Simulation summary

r2SCAN+U predicts that Sr8Ti7O20(O2)2 (P2_1/c) has an area-weighted mean surface energy from the Wulff construction of 0.89 J/m², a largest {hkl} Wulff area fraction of 50 %, a Wulff shape flatness of 1.8 and an energy of formation of a 5 nm nanocrystal of -3.151 eV atom⁻¹.
r2SCAN+rVV10 gives KLaCo3Ge3 (P4/nmm) an area-weighted mean surface energy from the Wulff construction of 0.33 J/m², a largest {hkl} Wulff area fraction of 82 %, a Wulff shape flatness of 8.73, an elongation of the Wulff polyhedron of 1 and a particle sphericity from the Wulff construction of 0.47.
DFT-PBEsol gives Cs2SiTe3 (C2/m) an area-weighted mean surface energy from the Wulff construction of 0.11 J/m², a Wulff shape flatness of 1.23, an elongation of the Wulff polyhedron of 1.45, a particle sphericity from the Wulff construction of 0.86 and an energy of formation of a 5 nm nanocrystal of -0.633 eV atom⁻¹.
DFT-r2SCAN predicts that Zr3Si (zirconium silicide) (P4_2/n) has an area-weighted mean surface energy from the Wulff construction of 1.91 J/m², a largest {hkl} Wulff area fraction of 24 %, a Wulff shape flatness of 1.03, an elongation of the Wulff polyhedron of 1, a particle sphericity from the Wulff construction of 0.97 and an energy of formation of a 5 nm nanocrystal of -0.292 eV atom⁻¹.
r2SCAN+rVV10 predicts that Hf16Ta2CdGa4C12Bi4 (P2/m) has an area-weighted mean surface energy from the Wulff construction of 0.47 J/m², a largest {hkl} Wulff area fraction of 83 %, a Wulff shape flatness of 9.05, an elongation of the Wulff polyhedron of 1 and a particle sphericity from the Wulff construction of 0.46.
r2SCAN+rVV10 predicts that AgMo7Te3Se11 (R3) has an area-weighted mean surface energy from the Wulff construction of 0.46 J/m², a largest {hkl} Wulff area fraction of 57 %, a Wulff shape flatness of 3.42, an elongation of the Wulff polyhedron of 1, a particle sphericity from the Wulff construction of 0.73 and an energy of formation of a 5 nm nanocrystal of -0.416 eV atom⁻¹.
r2SCAN+D4 gives tantalum ditelluride (TaTe2) (Pnma) an area-weighted mean surface energy from the Wulff construction of 0.37 J/m², a largest {hkl} Wulff area fraction of 45 %, a Wulff shape flatness of 2.04, an elongation of the Wulff polyhedron of 1.13, a particle sphericity from the Wulff construction of 0.83 and an energy of formation of a 5 nm nanocrystal of -0.319 eV atom⁻¹.
DFT-r2SCAN predicts that ordered Ta0.25Nb1.75O5 (Immm) has an area-weighted mean surface energy from the Wulff construction of 0.60 J/m², a largest {hkl} Wulff area fraction of 76 %, a Wulff shape flatness of 1.02, a particle sphericity from the Wulff construction of 0.80 and an energy of formation of a 5 nm nanocrystal of -2.821 eV atom⁻¹.
DFT-r2SCAN gives BaRh3O6 (barium rhodium oxide) (Cmcm) an area-weighted mean surface energy from the Wulff construction of 1.10 J/m², a largest {hkl} Wulff area fraction of 32 %, a Wulff shape flatness of 1.45, an elongation of the Wulff polyhedron of 1, a particle sphericity from the Wulff construction of 0.91 and an energy of formation of a 5 nm nanocrystal of -1.288 eV atom⁻¹.
DFT-r2SCAN gives KSr2Ti3ON5 (P4/nmm) an area-weighted mean surface energy from the Wulff construction of 0.51 J/m², a largest {hkl} Wulff area fraction of 73 %, a Wulff shape flatness of 4.79, an elongation of the Wulff polyhedron of 1, a particle sphericity from the Wulff construction of 0.61 and an energy of formation of a 5 nm nanocrystal of -1.688 eV atom⁻¹.
DFT-r2SCAN predicts that rhodium metal (Rh) (Amm2) has an area-weighted mean surface energy from the Wulff construction of 1.93 J/m², a largest {hkl} Wulff area fraction of 42 %, a Wulff shape flatness of 1.72, an elongation of the Wulff polyhedron of 1.04 and an energy of formation of a 5 nm nanocrystal of 0.315 eV atom⁻¹.
DFT-r2SCAN predicts that intermetallic TiGa3 (Pm-3m) has an area-weighted mean surface energy from the Wulff construction of 0.42 J/m², a Wulff shape flatness of 1, an elongation of the Wulff polyhedron of 1 and an energy of formation of a 5 nm nanocrystal of -0.268 eV atom⁻¹.